Simulation summary

Ni (Fm-3m) | PBE | magnetic moment: 0.63 Bohr magnetons per atom; vs expt.: saturation moment per atom = 0.606 μB (fcc, 0 K)
rhombohedral IrCo (R-3m), uniaxial [0001] strain of -2.4% | PBE | magnetic moment: 0.00 Bohr magnetons per atom